DFT results

When WC2 [P6_222] is calculated with PET-MAD-S 1.6 (machine-learned potential), the volume is 8.7 Å³/atom.

We ran PBE on Sc2GaBi3 [P-6m2] (-1.5% biaxial strain in the (11-20) plane) and found that its volume is 28.7 Å³/atom.

We ran PBE on GeMo3C3Sn [P3m1] (pressure: 5 GPa) and found that its volume is 15.1 Å³/atom.

When ordered Zr0.5Ti0.5Mo2N3 [P-3m1] (+2.25% isotropic strain within the (0001) plane) is calculated with PET-OMAD-S (machine-learned potential), the volume is 10.4 Å³/atom.